DFT results

free-standing (100) slab of polar orthorhombic (Pca21) ZrO2 with 6 cation layers, 26 Å² surface cell with 1 × (3 O removed, 2 N substituted in) on each side, polar along [001] by r2SCAN+rVV10 (remark: not checked against measurements) => change from the bulk in the spacing between cation layers 1 and 2 (counted from the surface, mean of both faces) -5.7 %, change from the bulk in the spacing between cation layers 2 and 3 (counted from the surface, mean of both faces) -1.2 %, change from the bulk in the spacing between cation layers 3 and 4 (counted from the surface, mean of both faces) 0.2 %
free-standing (110) slab of monoclinic (P21/c) Hf0.5Zr0.5O2 with 8 cation layers, alternating planes of hafnium and zirconium, uptake of 1 NH3 per 38 Å² cell on each face by r2SCAN+rVV10 (remark: not checked against measurements; sensitive to the arrangement of H) => change from the bulk in the spacing between cation layers 1 and 2 (counted from the face with the higher vacuum level) -16.1 %, change from the bulk in the spacing between cation layers 2 and 3 (counted from the face with the higher vacuum level) 7.1 %, change from the bulk in the spacing between cation layers 3 and 4 (counted from the face with the higher vacuum level) -5.2 %, change from the bulk in the spacing between cation layers 4 and 5 (counted from the face with the higher vacuum level) 3.0 %, change from the bulk in the spacing between cation layers 5 and 6 (counted from the face with the higher vacuum level) -5.1 %, change from the bulk in the spacing between cation layers 6 and 7 (counted from the face with the higher vacuum level) 6.9 %
a free-standing (100) film of 6 cation layers cut from rutile (P42/mnm) TiO2, 2×2 cell, with 1 × (O replaced by 2 Cl) on each face per 54 Å² cell by r2SCAN+rVV10 (remark: not checked against measurements) => change from the bulk in the spacing between cation layers 1 and 2 (counted from the surface, mean of both faces) -0.7 %, change from the bulk in the spacing between cation layers 2 and 3 (counted from the surface, mean of both faces) 1.9 %, change from the bulk in the spacing between cation layers 3 and 4 (counted from the surface, mean of both faces) -0.4 %
free-standing (101) slab of monoclinic (P21/c) HfO2 with 8 cation layers, H2O adsorbed on both faces, 3 per 41 Å² on each by r2SCAN+rVV10 (remark: not checked against measurements) => change from the bulk in the spacing between cation layers 1 and 2 (counted from the surface, mean of both faces) -5.2 %, change from the bulk in the spacing between cation layers 2 and 3 (counted from the surface, mean of both faces) 3.2 %, change from the bulk in the spacing between cation layers 3 and 4 (counted from the surface, mean of both faces) -0.5 %, change from the bulk in the spacing between cation layers 4 and 5 (counted from the surface, mean of both faces) 1.3 %